Simulation summary

We ran DFT-PBEsol on NbPt2 (space group Fd-3m) and found that its ΔH_f is -0.31 eV atom⁻¹.